Relaxed structures from a DFT study of N on O's site near the interface of Al2O3 on Al0.25Ga0.75N(0001)

They can include metastable forms and reference structures, such as a clean host or a free molecule. Learned potentials proposed many of the starting structures, and made any amorphous part.

A periodic cell (Al71Ga56H4N76O78, net moment 1 μB), relaxed in r2SCAN:
285
Lattice="11.4785 0 0 -0.4415 11.47 0 -0.3357 -0.4538 23.5157" pbc="T T T"
N 3.519 0.87 0.01
N 5.592 3.166 0.035
N 2.544 3.983 0.128
N 10.963 4.788 0.111
N 7.852 5.475 0.076
N 0.833 10.087 0.078
N 0.371 1.673 0.193
N 8.735 2.391 0.158
N 4.725 6.279 0.199
N 6.935 8.56 0.189
N 6.553 0.148 0.315
N 1.752 7.072 0.28
N 10.065 7.835 0.336
N 3.971 9.32 0.255
N 9.126 10.907 0.286
Al 5.199 1.441 0.72
Ga 2.196 2.159 0.715
Ga 10.488 2.997 0.745
Ga 7.363 3.704 0.692
Ga 4.337 4.454 0.764
Ga 1.232 5.245 0.802
Ga 9.582 5.996 0.804
Ga 6.554 6.756 0.777
Al 3.504 7.565 0.84
Ga 2.591 10.613 0.764
Ga 10.949 11.324 0.779
Al 8.306 0.695 0.859
Ga 0.373 8.347 0.855
Ga 8.675 9.091 0.874
Al 5.697 9.816 0.85
N 8.251 0.671 2.749
N 5.181 1.383 2.669
N 2.16 2.156 2.696
N 10.522 2.962 2.703
N 7.402 3.714 2.692
N 4.321 4.479 2.727
N 6.527 6.783 2.741
N 3.405 7.549 2.732
N 5.669 9.881 2.745
N 2.563 10.659 2.726
N 10.953 11.362 2.737
N 1.244 5.295 2.758
N 9.616 6.004 2.764
N 0.403 8.298 2.798
N 8.732 9.082 2.806
Al 6.513 0.172 3.327
Al 3.452 0.923 3.33
Ga 0.369 1.685 3.341
Ga 8.741 2.461 3.344
Ga 5.644 3.183 3.316
Ga 2.552 3.964 3.334
Ga 4.758 6.273 3.348
Ga 3.88 9.354 3.341
Ga 10.953 4.738 3.374
Ga 7.837 5.491 3.354
Al 1.689 7.036 3.371
Ga 10.072 7.8 3.37
Ga 6.962 8.568 3.393
Ga 0.812 10.11 3.385
Ga 9.17 10.88 3.379
N 6.523 0.171 5.235
N 3.407 0.89 5.251
N 0.312 1.716 5.309
N 8.784 2.469 5.311
N 5.646 3.207 5.281
N 2.543 3.969 5.293
N 10.925 4.699 5.34
N 7.812 5.537 5.314
N 4.795 6.307 5.313
N 1.664 7.028 5.274
N 10.033 7.832 5.33
N 3.841 9.378 5.298
N 0.825 10.121 5.339
N 9.172 10.831 5.342
N 6.991 8.553 5.353
Ga 8.286 0.673 5.915
Ga 5.178 1.421 5.891
Ga 2.097 2.184 5.933
Al 10.503 2.952 5.94
Ga 7.417 3.727 5.912
Ga 4.318 4.499 5.883
Ga 1.219 5.247 5.94
Ga 9.604 6.021 5.915
Al 6.531 6.799 5.903
Ga 3.428 7.574 5.908
Ga 0.343 8.321 5.926
Al 8.734 9.079 5.923
Ga 5.636 9.859 5.903
Al 2.551 10.625 5.912
Ga 11.387 -0.088 5.95
N 5.159 1.439 7.847
N 4.264 4.49 7.831
N 6.531 6.804 7.797
N 8.747 9.095 7.826
N 2.563 10.603 7.817
N -0.064 -0.053 7.917
N 8.281 0.703 7.882
N 2.054 2.224 7.919
N 10.491 2.903 7.859
N 7.437 3.699 7.875
N 1.24 5.22 7.923
N 9.609 6.012 7.865
N 3.423 7.618 7.868
N 0.337 8.312 7.883
N 5.582 9.869 7.858
Ga 5.625 3.229 8.427
Ga 4.755 6.296 8.401
Ga 6.957 8.614 8.438
Ga 6.499 0.185 8.492
Ga 3.394 0.918 8.495
Al 0.325 1.689 8.529
Al 8.742 2.444 8.461
Al 2.562 3.968 8.467
Ga 10.895 4.72 8.502
Ga 7.835 5.523 8.472
Ga 1.665 7.046 8.493
Ga 10.046 7.792 8.507
Al 3.851 9.375 8.457
Ga 0.803 10.092 8.52
Ga 9.188 10.881 8.493
N 4.758 6.28 10.325
N 8.763 2.462 10.353
N 5.596 3.265 10.368
N 2.633 3.984 10.384
N 7.798 5.542 10.434
N 6.926 8.696 10.38
N 3.844 9.412 10.356
N 9.205 10.884 10.445
N 6.451 0.198 10.458
N 3.364 0.888 10.471
N 0.295 1.691 10.487
N 10.85 4.704 10.483
N 1.665 7.024 10.476
N 10.04 7.763 10.465
N 0.842 10.046 10.491
Ga 7.393 3.714 10.914
Ga 1.209 5.197 10.889
Ga 3.468 7.594 10.934
Ga 5.121 1.508 11.018
Ga 2.083 2.225 11.039
Al 10.443 2.935 11.039
Al 4.37 4.557 10.954
Ga 6.486 6.87 10.966
Ga 8.731 9.113 11.008
Al 5.58 9.905 10.986
Ga 8.266 0.678 11.068
Ga 0.322 8.263 11.131
Al 2.545 10.598 11.101
Ga -0.066 -0.172 11.156
Ga 9.516 6.02 11.203
H 8.273 0.666 12.603
O 4.696 4.742 12.717
O 1.105 4.985 12.731
O 6.557 7.368 12.744
O 3.796 7.456 12.746
O 5.304 9.892 12.729
O 7.332 3.395 12.758
O 9.032 8.983 12.849
O 4.756 2.006 12.85
O 10.404 2.986 12.872
O 2.584 10.786 12.896
O 1.892 2.41 12.975
O -0.24 10.763 12.967
O 8.972 6.153 13.061
O 0.18 7.901 13.051
Al 5.686 3.392 13.622
Al 0.537 3.504 13.639
Al 8.114 7.674 13.587
Al 3.867 5.978 13.738
Al 5.223 8.271 13.655
Al 8.762 2.898 13.756
Al 0.768 6.385 13.78
Al 4.152 10.746 13.846
Al 10.583 9.272 13.906
Al 3.342 2.155 13.975
Al 1.155 11.18 14.172
O 8.707 1.324 14.611
O 2.329 6.168 14.646
O -0.427 5.471 14.663
O 5.572 0.382 14.827
O 4.127 3.555 14.821
O 4.986 6.705 14.839
Al 9.28 5.757 14.878
O 6.924 8.49 14.864
O 4.213 9.285 14.857
O 3.131 0.672 14.975
O 0.462 0.845 15.031
O 6.664 2.911 15.099
O 8.988 3.995 15.07
O 9.418 7.663 15.121
O 0.75 9.678 15.106
O 9.505 10.234 15.081
Al 10.183 0.487 15.242
Al 7.07 1.085 15.435
O 0.826 3.396 15.379
O 7.463 5.854 15.635
Al 8.053 9.536 15.809
Al 6.29 7.106 15.914
Al 7.477 4.111 16.229
Al -0.141 4.766 16.339
Al 4.549 0.745 16.369
Al 2.313 6.34 16.421
O 7.337 11.033 16.361
Al 0.575 1.956 16.555
Al 4.339 3.869 16.572
Al 4.011 9.025 16.559
O 2.502 8.091 16.705
O 10.34 1.296 16.77
O 9.703 5.714 16.846
Al 1.008 9.127 16.754
O 0.717 6.139 16.95
Al 9.638 7.503 17.03
O 6.185 1.314 17.06
O 3.851 2.265 17.111
O 5.912 4.406 17.248
O 5.275 7.873 17.184
O 3.251 5.112 17.256
O 8.059 8.494 17.276
O 10.84 8.79 17.314
O 3.97 10.649 17.285
O -0.19 3.42 17.55
O 8.495 3.678 17.686
Al 7.215 0.254 17.925
O 1.575 1.336 17.962
Al 9.629 2.368 17.964
O 1.579 9.801 18.345
Al 9.085 5.225 18.586
O 8.529 1.069 18.65
Al 3.316 2.223 18.805
O 9.714 7.077 18.884
Al 5.027 7.499 18.932
Al 7.409 9.17 18.894
O 6.055 10.43 18.879
Al 10.44 9.339 18.98
Al 1.625 -0.064 19.084
Al 5.886 4.516 19.083
O 2.125 3.572 19.2
O 3.762 8.708 19.22
Al 4.223 10.522 19.219
O -0.543 11.03 19.166
Al 0.295 3.365 19.343
Al 2.9 5.204 19.259
O 4.608 5.85 19.291
O 8.835 10.022 19.341
O 3.482 0.499 19.434
O 1.702 6.563 19.374
O 10.567 2.08 19.488
O 4.816 3.141 19.534
O 10.658 4.834 19.509
Al 1.97 8.369 19.532
Al 9.88 0.4 19.611
O 7.524 5.127 19.57
Al -0.171 6.574 19.696
N 6.601 7.828 19.756
O 0.153 8.43 19.946
O 1.644 -0.355 21.009
O 6.733 1.984 21.214
O 0.565 3.52 21.219
O 3.048 5.019 21.184
O 4.048 10.517 21.161
O 9.334 0.539 21.318
O 2.085 8.601 21.345
O 3.416 2.182 21.422
Al 5.243 2.832 21.429
O 5.801 4.665 21.404
Al 3.232 0.355 21.546
O 8.944 3.761 21.469
Al 7.603 5.039 21.54
O 10.861 6.29 21.462
O 7.183 9.66 21.513
O 8.078 6.802 21.636
O 4.831 7.551 21.569
O 10.078 9.197 21.645
Al 10.606 4.464 21.709
Al 6.687 8.014 21.696
Al 0.506 9.525 21.657
Al 8.35 2.022 21.777
Al 2.252 3.534 21.766
Al 4.479 5.81 21.847
Al 3.716 8.918 21.907
Al 8.687 10.346 21.937
Al 9.668 7.465 22.022
H 0.017 1.2 22.687
H 6.278 -0.365 22.805
H 1.374 6.637 22.775

A periodic cell (Al71Ga56H4N76O78, charge +3), relaxed in r2SCAN:
285
Lattice="11.4785 0 0 -0.4415 11.47 0 -0.3357 -0.4538 23.5157" pbc="T T T"
N 3.523 0.884 0.021
N 5.596 3.19 0.026
N 7.853 5.516 0.046
N 2.539 4.005 0.118
N 10.957 4.788 0.123
N 4.741 6.32 0.148
N 0.838 10.086 0.065
N 0.373 1.681 0.188
N 8.735 2.402 0.154
N 4.011 9.325 0.232
N 6.553 0.168 0.327
N 1.752 7.081 0.268
N 10.041 7.836 0.337
N 9.124 10.916 0.33
N 6.952 8.596 0.372
Al 5.193 1.471 0.739
Ga 2.197 2.177 0.722
Ga 7.365 3.722 0.689
Ga 4.331 4.479 0.746
Ga 10.491 2.997 0.759
Ga 1.231 5.257 0.807
Ga 9.585 5.994 0.827
Ga 6.539 6.728 0.847
Al 3.503 7.581 0.831
Ga 2.6 10.619 0.757
Ga 10.981 11.341 0.802
Al 8.3 0.723 0.89
Ga 0.374 8.349 0.851
Al 5.672 9.867 0.929
Ga 8.732 9.111 0.978
N 5.179 1.404 2.672
N 2.158 2.17 2.69
N 10.518 2.969 2.704
N 7.402 3.734 2.678
N 4.318 4.502 2.703
N 3.403 7.563 2.717
N 2.562 10.667 2.711
N 10.953 11.375 2.741
N 8.245 0.686 2.764
N 1.239 5.306 2.751
N 9.61 6.014 2.768
N 6.52 6.789 2.771
N 0.395 8.307 2.785
N 5.658 9.906 2.789
N 8.739 9.098 2.868
Al 3.448 0.935 3.326
Ga 0.37 1.701 3.347
Ga 5.639 3.206 3.311
Ga 2.55 3.978 3.325
Al 6.506 0.2 3.355
Ga 8.736 2.48 3.351
Ga 10.951 4.745 3.375
Ga 7.838 5.497 3.375
Ga 4.741 6.284 3.361
Al 1.684 7.046 3.361
Ga 10.08 7.801 3.397
Ga 6.953 8.584 3.419
Ga 3.865 9.364 3.355
Ga 0.812 10.118 3.383
Ga 9.173 10.908 3.409
N 6.516 0.185 5.248
N 3.401 0.901 5.241
N 0.306 1.728 5.305
N 8.774 2.482 5.311
N 5.64 3.221 5.27
N 2.535 3.98 5.278
N 10.916 4.709 5.332
N 7.807 5.545 5.32
N 4.782 6.316 5.313
N 1.652 7.038 5.258
N 10.028 7.837 5.34
N 3.829 9.388 5.298
N 0.818 10.131 5.33
N 6.98 8.565 5.366
N 9.167 10.849 5.354
Ga 11.386 -0.075 5.943
Ga 8.276 0.688 5.918
Ga 5.169 1.435 5.885
Ga 2.094 2.196 5.919
Al 10.495 2.964 5.933
Ga 7.408 3.736 5.909
Ga 4.307 4.503 5.871
Ga 1.21 5.255 5.922
Ga 9.601 6.026 5.914
Al 6.521 6.806 5.897
Ga 3.409 7.584 5.894
Ga 0.339 8.332 5.917
Al 8.729 9.091 5.918
Ga 5.621 9.873 5.903
Al 2.543 10.638 5.904
N 5.153 1.447 7.84
N 4.249 4.488 7.817
N 6.517 6.805 7.789
N 3.394 7.623 7.844
N 8.738 9.105 7.82
N 2.554 10.616 7.805
N -0.071 -0.04 7.907
N 8.265 0.71 7.88
N 2.049 2.234 7.904
N 10.48 2.917 7.852
N 7.428 3.706 7.871
N 1.222 5.224 7.904
N 9.601 6.02 7.864
N 0.322 8.324 7.87
N 5.561 9.875 7.86
Ga 4.724 6.302 8.347
Al 8.734 2.448 8.441
Ga 5.615 3.235 8.406
Al 2.543 3.979 8.445
Ga 7.828 5.529 8.446
Ga 6.944 8.62 8.394
Al 3.825 9.372 8.438
Ga 6.484 0.191 8.484
Ga 3.388 0.928 8.471
Al 0.32 1.705 8.495
Ga 10.886 4.73 8.491
Ga 1.639 7.045 8.461
Ga 10.037 7.8 8.479
Ga 0.798 10.103 8.488
Ga 9.178 10.897 8.463
N 8.757 2.458 10.335
N 4.707 6.282 10.262
N 6.917 8.685 10.341
N 3.804 9.386 10.342
N 5.594 3.27 10.355
N 2.605 4.002 10.371
N 7.786 5.551 10.426
N 1.61 7.016 10.44
N 9.198 10.899 10.425
N 6.434 0.186 10.47
N 3.365 0.899 10.454
N 0.293 1.715 10.453
N 10.825 4.718 10.493
N 10.024 7.776 10.455
N 0.835 10.06 10.462
Ga 6.426 6.858 10.847
Ga 7.399 3.715 10.862
Al 4.349 4.567 10.894
Ga 1.183 5.204 10.902
Ga 3.403 7.557 10.902
Ga 8.712 9.128 10.923
Al 5.553 9.872 10.926
Ga 8.254 0.68 11.047
Ga 5.113 1.518 11.003
Ga 2.084 2.235 10.987
Al 10.435 2.939 11
Ga -0.059 -0.133 11.074
Ga 0.314 8.28 11.069
Al 2.536 10.611 11.073
Ga 9.495 6.041 11.181
H 8.287 0.691 12.588
O 4.701 4.752 12.641
O 6.344 7.31 12.643
O 7.394 3.419 12.736
O 3.548 7.258 12.73
O 5.246 9.736 12.657
O 1.065 5.01 12.774
O 8.945 8.979 12.812
O 4.78 2.093 12.863
O 1.913 2.429 12.932
O 10.421 2.97 12.85
O -0.196 10.842 12.899
O 2.61 10.858 12.875
O 8.88 6.252 13.134
O 0.125 7.973 13.058
Al 7.874 7.689 13.361
Al 5.735 3.505 13.463
Al 4.943 8.094 13.52
Al 0.56 3.449 13.59
Al 10.554 9.391 13.65
Al 8.825 2.918 13.717
Al 4.177 10.65 13.737
Al 3.704 5.742 13.812
Al 0.687 6.431 13.798
Al 3.359 2.286 13.948
Al 1.656 -0.154 14.151
O 8.637 1.327 14.633
O 5.565 0.304 14.695
O 10.924 5.623 14.723
O 2.196 6.199 14.743
O 4.901 6.623 14.746
O 3.908 3.843 14.78
O 4.149 9.207 14.767
O 0.427 0.97 14.911
O 7.068 8.315 14.87
O 9.6 10.235 14.943
O 3.126 0.864 14.991
Al 9.14 5.822 14.953
O 6.467 2.999 15.053
O 8.945 3.983 15.072
Al 10.192 0.487 15.175
Al 6.935 1.26 15.185
O 1.012 9.925 15.199
O 0.76 3.462 15.344
O 7.399 5.78 15.64
O 9.419 7.681 15.605
Al 8.406 9.192 15.727
Al 6.206 7.018 15.802
Al 7.413 4.078 16.235
Al 4.552 0.725 16.279
Al -0.248 4.698 16.287
Al 0.561 1.96 16.515
Al 4.272 3.953 16.548
Al 2.186 6.411 16.49
Al 3.97 9.02 16.465
O 10.346 1.246 16.723
O 6.37 1.083 16.844
O 2.456 8.132 16.79
Al 1.123 9.381 16.821
O 7.577 10.224 16.795
O 9.666 5.557 16.945
O 0.516 6.237 16.949
O 5.164 7.811 17.042
O 3.986 2.284 17.081
Al 10.416 7.207 17.058
O 3.974 10.641 17.216
O 5.856 4.432 17.257
O 3.148 5.165 17.298
O -0.477 8.884 17.335
O -0.209 3.388 17.535
O 8.405 3.538 17.684
Al 7.33 -0.009 17.767
O 1.574 1.324 17.903
Al 9.581 2.251 17.93
O 7.547 7.695 18.095
O 1.722 9.886 18.465
O 8.537 0.923 18.586
Al 9.052 5.035 18.568
Al 3.323 2.24 18.752
O 9.942 7.246 18.846
Al 4.954 7.473 18.761
N 6.779 8.02 18.989
Al 10.378 9.207 19.009
Al 1.579 -0.02 19.13
Al 5.883 4.495 19.096
O 5.914 10.641 19.059
O 2.107 3.561 19.182
O 3.819 8.702 19.24
Al 4.078 10.574 19.179
O -0.563 10.95 19.16
Al 0.262 3.352 19.33
Al 2.896 5.19 19.273
O 4.632 5.874 19.31
O 3.442 0.566 19.433
O 1.701 6.569 19.354
O 8.797 9.977 19.432
O 10.534 2.046 19.468
O 4.786 3.156 19.531
O 10.636 4.846 19.496
Al 9.889 0.346 19.603
O 7.535 5.121 19.561
Al 2.001 8.386 19.559
Al -0.129 6.571 19.78
Al 7.168 9.701 19.8
O 0.216 8.476 20.04
O 1.631 -0.327 21.036
O 4.022 10.551 21.147
O 6.723 1.982 21.207
O 0.554 3.53 21.201
O 3.053 5.044 21.167
O 9.272 0.503 21.305
O 3.416 2.205 21.449
Al 5.229 2.82 21.442
O 5.809 4.661 21.365
O 2.163 8.574 21.362
O 8.933 3.764 21.462
Al 7.593 5.037 21.53
O 10.803 6.271 21.484
O 7.981 6.902 21.535
O 5.037 7.603 21.468
O 7.193 9.581 21.529
Al 3.217 0.388 21.578
Al 10.595 4.439 21.744
O 10.052 9.175 21.668
Al 0.547 9.516 21.652
Al 8.331 2.026 21.784
Al 2.247 3.549 21.764
Al 4.512 5.825 21.797
Al 3.778 8.949 21.89
Al 9.638 7.465 22.036
Al 8.771 10.361 22.03
Al 6.683 7.986 22.097
H 0.032 1.207 22.682
H 6.23 -0.303 22.817
H 1.388 6.647 22.763

A periodic cell (Al71Ga56H4N76O78, charge +3, net moment 2 μB), relaxed in r2SCAN:
285
Lattice="11.4785 0 0 -0.4415 11.47 0 -0.3357 -0.4538 23.5157" pbc="T T T"
N 3.519 0.883 0.024
N 5.593 3.186 0.03
N 2.538 4.005 0.119
N 10.96 4.787 0.13
N 7.851 5.501 0.056
N 0.836 10.083 0.065
N 0.37 1.679 0.184
N 8.734 2.394 0.155
N 4.739 6.317 0.156
N 4.01 9.325 0.236
N 6.551 0.163 0.322
N 1.753 7.08 0.271
N 10.045 7.83 0.343
N 9.114 10.906 0.309
N 6.953 8.59 0.356
Al 5.191 1.466 0.739
Ga 2.193 2.177 0.721
Ga 7.364 3.713 0.694
Ga 4.33 4.476 0.75
Ga 10.488 2.994 0.758
Ga 1.232 5.257 0.812
Ga 9.583 5.989 0.83
Ga 6.541 6.723 0.846
Al 3.503 7.58 0.834
Ga 2.597 10.617 0.757
Ga 10.971 11.336 0.79
Al 8.299 0.715 0.883
Ga 0.374 8.347 0.853
Al 5.676 9.86 0.924
Ga 8.73 9.104 0.971
N 5.177 1.401 2.672
N 2.155 2.169 2.689
N 10.515 2.967 2.703
N 7.4 3.729 2.682
N 4.317 4.499 2.706
N 3.402 7.562 2.72
N 2.56 10.666 2.711
N 10.948 11.372 2.733
N 8.244 0.681 2.759
N 1.238 5.305 2.754
N 9.608 6.011 2.771
N 6.519 6.788 2.77
N 0.394 8.306 2.787
N 5.659 9.903 2.785
N 8.738 9.095 2.862
Al 3.445 0.934 3.324
Ga 0.367 1.698 3.343
Ga 8.735 2.475 3.35
Ga 5.637 3.202 3.312
Ga 2.548 3.976 3.326
Al 6.506 0.196 3.352
Ga 10.95 4.743 3.375
Ga 7.836 5.494 3.375
Ga 4.74 6.283 3.361
Al 1.683 7.046 3.363
Ga 10.078 7.8 3.395
Ga 6.953 8.582 3.417
Ga 3.864 9.364 3.353
Ga 0.809 10.118 3.38
Ga 9.171 10.904 3.405
N 6.514 0.185 5.245
N 3.399 0.901 5.24
N 0.304 1.728 5.303
N 8.773 2.48 5.31
N 5.638 3.22 5.271
N 2.533 3.98 5.279
N 10.915 4.708 5.332
N 7.804 5.544 5.32
N 4.78 6.316 5.313
N 1.65 7.038 5.26
N 10.026 7.837 5.339
N 3.827 9.389 5.297
N 0.816 10.132 5.328
N 6.979 8.564 5.365
N 9.165 10.848 5.352
Ga 11.383 -0.075 5.941
Ga 8.274 0.687 5.915
Ga 5.167 1.435 5.883
Ga 2.091 2.196 5.918
Al 10.494 2.963 5.931
Ga 7.406 3.735 5.908
Ga 4.305 4.503 5.87
Ga 1.208 5.255 5.922
Ga 9.599 6.026 5.912
Al 6.519 6.806 5.896
Ga 3.408 7.585 5.892
Ga 0.337 8.333 5.915
Al 8.727 9.091 5.916
Ga 5.619 9.873 5.901
Al 2.54 10.639 5.902
N 5.15 1.448 7.838
N 4.246 4.49 7.816
N 6.515 6.807 7.788
N 3.392 7.625 7.843
N 8.736 9.107 7.819
N 2.551 10.618 7.803
N -0.073 -0.038 7.905
N 8.263 0.711 7.878
N 2.047 2.236 7.904
N 10.478 2.918 7.851
N 7.426 3.708 7.871
N 1.219 5.226 7.904
N 9.599 6.021 7.862
N 0.32 8.326 7.869
N 5.559 9.877 7.858
Ga 4.721 6.304 8.345
Al 8.732 2.45 8.44
Ga 5.613 3.237 8.404
Al 2.541 3.982 8.444
Ga 7.826 5.531 8.444
Ga 6.942 8.622 8.392
Al 3.823 9.374 8.435
Ga 6.482 0.193 8.482
Ga 3.386 0.93 8.469
Al 0.318 1.707 8.494
Ga 10.884 4.731 8.489
Ga 1.636 7.047 8.459
Ga 10.035 7.802 8.477
Ga 0.795 10.105 8.487
Ga 9.177 10.9 8.46
N 8.755 2.461 10.335
N 4.704 6.287 10.261
N 6.914 8.689 10.339
N 3.801 9.389 10.338
N 5.592 3.274 10.354
N 2.602 4.007 10.371
N 7.784 5.555 10.426
N 1.606 7.02 10.439
N 9.196 10.904 10.422
N 6.431 0.19 10.466
N 3.363 0.903 10.452
N 0.291 1.718 10.453
N 10.822 4.722 10.493
N 10.022 7.779 10.453
N 0.832 10.064 10.462
Ga 6.423 6.862 10.844
Ga 7.397 3.718 10.859
Al 4.346 4.572 10.892
Ga 1.18 5.208 10.902
Ga 3.4 7.561 10.899
Ga 8.71 9.133 10.916
Al 5.55 9.876 10.922
Ga 8.251 0.682 11.046
Ga 5.111 1.522 11
Ga 2.082 2.239 10.986
Al 10.433 2.943 10.998
Ga -0.061 -0.129 11.072
Ga 0.311 8.284 11.069
Al 2.535 10.615 11.07
Ga 9.493 6.046 11.18
H 8.279 0.688 12.587
O 4.699 4.762 12.639
O 6.336 7.316 12.641
O 7.393 3.426 12.733
O 3.542 7.264 12.729
O 5.24 9.743 12.652
O 10.421 2.979 12.85
O 1.059 5.018 12.775
O 8.943 8.99 12.805
O 4.778 2.102 12.86
O 1.913 2.438 12.93
O -0.201 10.849 12.901
O 2.608 10.862 12.872
O 8.875 6.265 13.14
O 0.12 7.981 13.059
Al 7.869 7.703 13.351
Al 5.733 3.513 13.459
Al 4.935 8.104 13.513
Al 0.56 3.455 13.589
Al 10.546 9.399 13.647
Al 8.825 2.935 13.716
Al 4.176 10.661 13.735
Al 3.7 5.748 13.813
Al 0.685 6.439 13.8
Al 3.359 2.294 13.947
Al 1.66 -0.151 14.149
O 8.641 1.342 14.629
O 5.572 0.314 14.687
O 10.921 5.638 14.731
O 2.194 6.206 14.743
O 4.893 6.638 14.749
O 3.907 3.852 14.779
O 4.156 9.219 14.769
O 0.435 0.978 14.905
O 7.071 8.329 14.859
O 9.589 10.245 14.944
O 3.133 0.869 14.986
Al 9.138 5.84 14.961
O 6.463 3.013 15.05
O 8.933 4.004 15.066
Al 10.2 0.498 15.162
Al 6.937 1.277 15.175
O 1.022 9.931 15.199
O 0.758 3.47 15.343
O 9.416 7.689 15.621
O 7.397 5.802 15.664
Al 8.403 9.196 15.735
Al 6.203 7.042 15.788
Al 7.41 4.088 16.235
Al 4.559 0.732 16.275
Al -0.244 4.707 16.292
Al 0.564 1.966 16.513
Al 4.279 3.957 16.549
Al 2.195 6.418 16.49
Al 3.988 9.035 16.47
O 10.352 1.247 16.714
O 6.382 1.082 16.833
O 2.478 8.138 16.791
Al 1.14 9.387 16.821
O 7.572 10.168 16.854
O 9.673 5.563 16.957
O 0.527 6.242 16.952
O 3.991 2.287 17.079
Al 10.43 7.214 17.063
O 5.203 7.843 17.057
O 3.978 10.655 17.217
O 5.861 4.428 17.263
O 3.158 5.171 17.296
O -0.459 8.892 17.329
O -0.208 3.39 17.533
O 8.412 3.532 17.668
Al 7.329 -0.014 17.766
O 1.576 1.328 17.903
Al 9.585 2.247 17.922
O 7.526 7.392 18.189
O 1.729 9.893 18.467
O 8.543 0.918 18.573
Al 9.048 5.016 18.57
Al 3.315 2.246 18.748
O 9.962 7.276 18.846
Al 4.962 7.505 18.768
Al 10.393 9.206 19.009
Al 1.578 -0.017 19.134
Al 5.884 4.492 19.104
N 6.847 7.862 19.1
O 5.912 10.654 19.065
O 2.104 3.571 19.176
O 3.829 8.723 19.246
Al 4.086 10.594 19.19
O -0.567 10.951 19.165
Al 0.26 3.358 19.329
Al 2.907 5.197 19.27
O 4.648 5.896 19.298
O 3.44 0.575 19.437
O 1.712 6.579 19.352
O 8.794 9.951 19.415
O 10.532 2.046 19.465
O 4.772 3.169 19.532
O 10.638 4.854 19.491
Al 9.883 0.344 19.599
O 7.548 5.056 19.586
Al 2.009 8.395 19.565
Al 7.156 9.656 19.736
Al -0.121 6.578 19.782
O 0.23 8.486 20.047
O 1.63 -0.324 21.038
O 6.724 1.998 21.206
O 0.557 3.53 21.199
O 3.056 5.048 21.163
O 4.022 10.56 21.155
O 9.259 0.49 21.295
Al 5.226 2.825 21.449
O 5.802 4.664 21.374
O 2.171 8.579 21.367
O 3.415 2.208 21.454
O 8.948 3.75 21.477
Al 7.597 5.014 21.541
O 10.82 6.268 21.486
O 5.028 7.598 21.472
O 7.186 9.543 21.474
Al 3.214 0.392 21.583
O 7.999 6.865 21.562
O 10.046 9.163 21.663
Al 0.549 9.516 21.653
Al 8.332 2.019 21.785
Al 2.248 3.554 21.764
Al 10.601 4.438 21.753
Al 4.508 5.828 21.808
Al 3.784 8.954 21.896
Al 9.644 7.452 22.041
Al 8.751 10.339 22.004
Al 6.69 7.96 22.078
H 0.03 1.207 22.678
H 6.222 -0.306 22.811
H 1.387 6.645 22.767
